First-principles data

We ran B3LYP-D4/C-PCM on the splitting of the silicon model compound SiH(SiH3)(OH)-SiH3 at the Si-Si bond by the OH⁻ anion in water (plus 3 explicit H2O, etchant conc. 1 M, proceeding associatively) (remark: this method missed its lab check) and found that its Gibbs free energy increase at 25 °C between the two points that define the ωB97M-V barrier is 66.7 kJ mol⁻¹.
We ran DFT (PBEsol) on Te-alloyed polar Pca2₁ ZrO2 with Te on 3.12% of cation sites (zero stress, single Zr31TeO64 SQS, homogeneous polarization switching via Pbcm, O ions crossing the cation planes) (remark: not checked against measurements) and found that its energy barrier for polarization reversal is 140.3 meV per formula unit, its energy difference between the reversed and initial states at fixed dopant positions is 0.0 meV per formula unit and its P_sp (half the switching charge along c) is 67.8 μC/cm2.
When an In atom (bonded to 4 O; 3.03 Å from the defect) at an O vacancy holding two H (charge +2; as one H on metal and a hydroxyl; the missing O was bonded to 1 In, 1 Ga and 1 Zn; nearest metals Ga at 1.6 Å, Zn at 2.0 Å, Zn at 3.0 Å, In at 3.0 Å and In at 3.6 Å) in low-density amorphous structure of InGaZnO4 at 5.24 grams per cubic centimetre is calculated with r2SCAN meta-GGA (remark: not checked against measurements; a learned potential made the glass; without the cell's charged background, about 0.2 eV higher per unit of positive charge; with the core hole its sign may differ), the initial-state chemical shift of the In 1s binding energy from its mean in the defect-free film is 0.83 eV and the change in the atom's initial-state In 1s binding energy on introducing the defect is 0.75 eV.
We ran harmonic transition-state theory on r2SCAN+rVV10//rev-vdW-DF2 on the CHNC* fragmentation step giving CH* + CN* on an Ru(10-11) slab (remark: the same calculation in rev-vdW-DF2 missed its lab check on barriers) and found that its decadic logarithm of the forward rate coefficient in s⁻¹ at 200 °C is 10.0, its decadic logarithm of the forward rate coefficient in s⁻¹ at 300 °C is 10.6, its decadic logarithm of the forward rate coefficient in s⁻¹ at 400 °C is 11.0 and its log10 of the site-normalized backward rate constant in s⁻¹ at unit coverages, 300 °C is -4.6.
We ran DFT (PBEsol) on wurtzite Zn0.67Mg0.33O doped with Li on 4.17% of cation sites and charge-compensated by vacancies on 2.08% of the O sites (zero external stress, random alloy modelled by one Zn30Mg16Li2O47 SQS) (remark: not checked against measurements) and found that its static dielectric constant in the c-plane, strain-clamped is 7.76 and its ε_33^S (static) is 9.03.
When a surface O atom (bonded to 2 Al, and to Zr of the adsorbate; accepting an H bond from O; level with the adsorbate-free surface's top heavy atom) beside the adsorbed product of the step O-H* + Zr(NMe2)4 → O-Zr(NMe2)3* + HNMe2 on hydroxylated α-Al2O3(0001) (15.3 bridging OH/nm²) (θ = 0.73 nm⁻²) is calculated with r2SCAN ΔSCF on r2SCAN+rVV10 geometries (remark: its lab check passed, but had no case like this; the product may have lower forms), the O 1s core-level binding energy (CLBE, from the surface's pre-adsorption vacuum level, aligned to one measured peak) is 533.51 eV, the O 1s BE shift from the substrate signal is -0.73 eV, the initial-state component of the O 1s binding energy shift with respect to the substrate line is -0.47 eV and the final-state contribution to the O 1s core-level shift relative to the substrate peak is -0.26 eV.
When an O atom (neighbours Ga at 1.82 Å (which has 4 O), Zn at 1.97 Å (4 O), In at 2.15 Å (6 O); 2.62 Å from the defect) at an O vacancy holding one H (charge -1; as H on metal; the missing O was bonded to 1 In, 1 Ga and 1 Zn; nearest metals In at 2.0 Å, Zn at 2.1 Å, Ga at 2.6 Å, Ga at 3.2 Å and Zn at 3.5 Å) in a-InGaZnO (In:Ga:Zn = 1:2:1) is calculated with r2SCAN ΔSCF (remark: not checked against measurements; a learned potential made the glass; metals trap two of the electrons, and in HSE06 such forms are almost never as stable as charge +1; includes a lasting rearrangement of the glass; without the cell's charged background, about 0.2 eV higher per unit of positive charge), the O 1s BE shift vs. mean O BE of the defect-free film is -0.09 eV.
We ran r2SCAN+rVV10 on Sn-doped m-ZrO2 (space group P21/c), 6.25 cat.% Sn, with uncompensated O vacancies at 3.12% of O sites (zero external stress, random alloy modelled by one Zr30Sn2O62 SQS) (remark: not checked against measurements) and found that its relative energy (polar Pca2_1 phase = 0) is -16.3 meV per formula unit.
When the reaction Rh(CH3C(O)CHC(CH2)O)(acac)* → Rh(acac)* + CH3C(O)CHC(CH2)O* on Si-terminated MnP-type RhSi(011) (axes b < a < c) (acac: acetylacetonate) is calculated with harmonic transition-state theory on rev-vdW-DF2 (remark: this method missed its lab check on barriers; the surface itself rearranges; the saddle is mainly another motion than the bond's breaking), the decadic logarithm of the forward rate coefficient in s⁻¹ at 200 °C is 10.6, the decadic logarithm of the forward rate coefficient in s⁻¹ at 300 °C is 10.8, the decadic logarithm of the forward rate coefficient in s⁻¹ at 400 °C is 11.0 and the log10 of the site-normalized backward rate constant in s⁻¹ at unit coverages, 300 °C is -0.3.
When Si(OH)2F–OSiH3 + H2O (aqueous Si–O cleavage assisted by HF, SiO2 cluster model) (plus 3 explicit H2O, etchant conc. 1 M, proceeding associatively) is calculated with ωB97M-V/SMD//B3LYP-D4 (remark: this method missed its lab check), the electronic energy of the product complex relative to the isolated reactants is -27.1 kJ mol⁻¹.
We ran RPBE on rescaled r2SCAN geometries on a self-supporting film (orientation (100), thickness 3.08 nm) of cubic silver (#225) (15-atomic-layer-thick film) and found that its Fermi-level DOS per atom is 0.282 states/(eV atom).
When Fe on Si's site in α-quartz SiO2 (P3221) (charge -1, spin 5/2, about C2 symmetry) is calculated with DD-PBE0 on HSE06 geometries, the total spin population on the Fe atoms is 4.38 electrons, the total spin population on the O atoms is 0.58 electrons and the total spin population on the Si atoms is 0.05 electrons.
When the product complex of the gas-phase protolysis Pt(acac)2 + HI → Pt(acac)I + Hacac (singlet; Hacac: acetylacetone (enol), acac: acetylacetonate) is calculated with PBE0-D3(BJ)//ωB97X-D3(BJ) (remark: not checked against measurements), the enthalpy relative to the separated reactants at 298 K is -74.5 kJ mol⁻¹.
When iron at an interstitial site in monoclinic gallium aluminum nitride GaAl7N8 (#8) (ordered phase of the alloy) is calculated with r2SCAN with HSE06 band edges (remark: a lower state may be missing; less sure for a partly filled d or f shell; an unsure finite-size correction; the host's gap may be too narrow), the E(3+/2+) - E_VBM is 0.48 eV and the E_CBM - E(3+/2+) is 4.75 eV.
We ran r2SCAN on HSE06 geometries on substitutional manganese on the hafnium site in m-hafnium oxide (charge +1, spin 2, about C1 symmetry, nucleus: O with 1 Mn at 1.86 Å and 2 Hf at 2.08 Å, 1.86 Å from the atom with the most spin) (remark: the ground state is unsure) and found that its C_Q(¹⁷O) is -4.45 MHz and its atomic spin population (Voronoi partitioning) is 0.000 electrons.
When a periodic stack of TiO2 and SiO2 (001) layers sharing one rutile lattice (3 and 1 cation planes in turn, stress-free, space group Amm2, the ideal rutile cell's axes a ≤ b, single domain at 0 K and fixed strain) is calculated with DFT-LDA (remark: the same calculation in r2SCAN+rVV10 missed its lab check; the cell is polar, so this may be a frozen ferroelectric's response; undoped rutile TiO2 comes out much too soft), the static relative permittivity ε_r (lowest principal value) is 39.6, the second-largest principal static dielectric constant is 41.0 and the maximum principal static relative permittivity is 85.2.